At the DD-r²SCANH level, hexagonal Al1 Ba3 N3 in #176 shows a computed maximum bandgap in the neighbourhood of the Fermi energy of 1.407 eV and a computed E_gap (HOMO-LUMO) of 1.407 eV. According to DFT-HSE06, the (1 1 1) surface plane of cubic Sr1 Tl3 in #221 (8.4-Å-thick slab) has a work function Φ of 3.2 eV. According to PET-OMAD-S (machine-learned potential), the (1 1 0) surface plane of orthorhombic S3 Sn1 Te1 W1 in #44 (10.5-Å-thick slab) has a γ_surf of 0.3 J m⁻². At the DFT-r2SCAN level, the neutral gold vacancy in orthorhombic Au2 Cs2 S4 Sn1 in #70 (36 atoms/cell) shows a mean outward relaxation of the nearest neighbours around the defect of 0.051 angstrom and a maximum host-atom displacement Δr_max of 0.157 angstrom. At the DFT (LDA) level, a neutral S-on-Se antisite (site 3 of 4) in Ge8S3Se5 in P1 (32-atom cell, from the pure elements) shows a formation energy E_f of -0.3 eV. At the DFT-r2SCAN level, HfTiN in C2/m shows an average DOS within approximately ±0.2 eV of the Fermi level of 0.704 states/eV per atom. At the r²SCAN+SOC level, the (001) surface of Sc3SeS2 in Immm (22.2 Å film) shows a γ_surf of 1.3 J m⁻². At the optB88-vdW level, a selenium atom occupying a germanium lattice site in chalcopyrite cadmium germanium phosphide in #122 (sublattice concentration 1/8) (remark: doubtful: it includes the strain energy of another functional's geometry) shows an energy of substitution of 2.2 eV. According to HSE12+SOC, the (1 0 0) surface plane of tetragonal Co1 Rh1 Ta1 Zn1 in #119 (4.0-Å-thick slab) has a work function Φ of 4.8 eV. At the DFT-HSE06 level, the (001) surface of Ca6Pt5Au in Immm (7.3 Å film) (remark: doubtful: it includes the strain energy of another functional's geometry) shows a γ_surf of 0.8 J m⁻². At the DFT-PBEsol level, SnHgS2 in P-1 shows a bulk modulus B0 of 42 GPa. At the DFT-r2SCAN level, orthorhombic titanium monotelluride (TiTe) in #62 shows a formation enthalpy of -0.8 eV/atom. According to DFT (LDA), an arsenic atom occupying a silicon lattice site (5-fold site) in tetragonal Ca1 Si3 Zn4 in #123 (8.33% As-doped) has an average DOS within approximately ±0.4 eV of the Fermi level of 0.202 states/eV per atom. According to DFT-PBEsol, a copper atom occupying a nickel lattice site in monoclinic Fe4 Mn1 Ni2 Pt3 in #12 (sublattice concentration 1/6) has an energy of substitution of 0.3 eV. At the optB88-vdW level, a neutral Ge vacancy (next to 1 C) in Ge7C in P-43m (32-atom cell, C-rich) (remark: doubtful: it includes the strain energy of another functional's geometry) shows a formation energy E_f of 1.4 eV. At the r²SCAN+SOC level, Cs2Rh2SeS3 in Cm shows a computed band gap Eg of 1.2 eV.